Simulation summary

SOGGA11 gives Te substituting for Sb in chalcopyrite ZnGeSb2 in I-42d (1 in 16) (remark: doubtful: it includes the strain energy of another functional's geometry) a substitution energy of 0.1 eV.